Crystal  Case  Theory  Remark  Result
clean Si(001)-2×1  reaction Si3H8(g) → SiH(SiH3)2* + H* (dissociative adsorption) at facing atoms of two dimer rows (bare Si and bare Si), 2.36 nm² cell  r2SCAN+rVV10  its k-points omit Γ, so the gap may be too wide  calculated thin-slab band gap with surface states for the starting surface 0.58 eV
Si0.5Ge0.5(100)-(2×1), with one Cl on each dimer atom  etch step (*Ge)(*Si)GeCl2 → the surface without it + GeCl2(g) (GeCl2 leaving; once the site has reacted with 1 HCl), at the Ge that starts bonded to Cl at 2.17, Cl at 2.18, Si at 2.41 and Ge at 2.45 Å, whose 2.41 Å bond breaks, whose 2.45 Å bond breaks, 1.22 nm² cell  HSE06-D3(BJ)//r2SCAN+rVV10  includes the strain of a crowded layer; its k-points omit Γ, so the gap may be too wide; one random arrangement of the alloy  calculated electronic band gap of the thin slab prior to the step, with surface states included 1.94 eV; energy of the highest occupied state of the initial slab, referenced to vacuum -6.61 eV; vacuum-aligned LUMO level of the starting slab -4.67 eV; calculated HOMO–LUMO gap of the thin slab after the step (including surface states, any gaseous product removed) 1.03 eV; highest occupied energy level of the slab relative to vacuum after the reaction step and removal of any gaseous product -6.59 eV; lowest unoccupied energy level of the slab relative to vacuum after the reaction step and removal of any gaseous product -5.56 eV
α-cristobalite SiO2(101) with 4.9 single silanols per nm²  etch step (*O)3SiF + H2O(g) → (*O)2SiF(OH) + *OH (H2O breaking the Si-O back bond; biaxially strained by +2%), 1.70 nm² cell  HSE06-D3(BJ)//r2SCAN+rVV10  -  calculated electronic band gap of the thin slab prior to the step, with surface states included 7.63 eV; energy of the highest occupied state of the initial slab, referenced to vacuum -9.05 eV; vacuum-aligned LUMO level of the starting slab -1.42 eV; calculated HOMO–LUMO gap of the thin slab at the transition state, including surface states 7.42 eV; calculated E_g of the thin slab with adsorbed products, surface states included 7.40 eV
clean InP(110) surface  reaction In(CH3)3(g) → In(CH3)2* + CH3* (dissociative adsorption; In(CH3)2 goes to the P atom and CH3 to the In atom) at two bonded surface atoms (bare In and bare P), cell area 1.47 nm²  r2SCAN+rVV10  its k-points omit Γ, so the gap may be too wide; other bonds change too  calculated HOMO–LUMO gap of the thin slab at the TS (including surface states) 2.04 eV
α-Al₂O₃(0001) hydroxylated to 15.3 bridging OH/nm²  reaction O-H* + SiMe2(OMe)2 → O-SiMe2(OMe)* + MeOH (first ligand exchange), cell area 1.37 nm²  HSE06-D3(BJ)//r2SCAN+rVV10  -  calculated thin-slab band gap with surface states for the starting surface 5.65 eV; energy of the slab's highest occupied state with respect to vacuum prior to reaction -6.32 eV; E_LUMO − E_vac of the slab before reaction -0.67 eV; calculated HOMO–LUMO gap of the thin slab at the TS (including surface states) 5.67 eV; calculated post-reaction bandgap of the thin slab with surface states included and any volatile product desorbed 5.52 eV; highest occupied level of the slab relative to the vacuum level after the reaction and removal of any gaseous product -6.16 eV
β-Si3N4(0001) with 6.0 NH2 and 6.0 NH per nm²  etch step (*N)2SiF2 + HCl(g) + H2O(g) → (*N)SiClF2 + *NH + H2O(g) (HCl breaking the Si-N back bond, with H2O as the proton's relay; once the site has reacted with 1 HF; the site also has a dative bond to *NH2), 1.50 nm² cell  r2SCAN+rVV10  -  calculated electronic band gap of the thin slab prior to the step, with surface states included 3.86 eV; calculated HOMO–LUMO gap of the thin slab after the step (including surface states, any gaseous product removed) 4.22 eV
bare In0.5Ga0.5As(110)  etch step *GaBr2 + HBr(g) → *GaBr2-Br + H (on 1 As), where Br is shared with In (HBr splitting its H-Br bond; once the site has reacted with 2 HBr), 1.46 nm² cell  HSE06-D3(BJ)//r2SCAN+rVV10  its k-points omit Γ, so the gap may be too wide; the alloy is an ordered stand-in  calculated electronic band gap of the thin slab prior to the step, with surface states included 1.96 eV; energy of the highest occupied state of the initial slab, referenced to vacuum -5.84 eV; vacuum-aligned LUMO level of the starting slab -3.88 eV; calculated E_g of the thin slab with adsorbed products, surface states included 1.86 eV
otherwise uncovered GaP(110)  reaction Cl* + H* → HCl(g) (recombinative desorption) at two top atoms that face each other across a trough (Ga-Cl and P-H), cell area 1.25 nm²  HSE06-D3(BJ)//r2SCAN+rVV10  its k-points omit Γ, so the gap may be too wide  calculated thin-slab band gap with surface states for the starting surface 2.31 eV; energy of the slab's highest occupied state with respect to vacuum prior to reaction -6.26 eV; E_LUMO − E_vac of the slab before reaction -3.95 eV; calculated post-reaction bandgap of the thin slab with surface states included and any volatile product desorbed 2.34 eV; highest occupied level of the slab relative to the vacuum level after the reaction and removal of any gaseous product -6.03 eV; slab LUMO energy relative to vacuum after the reaction step (any gaseous product removed) -3.69 eV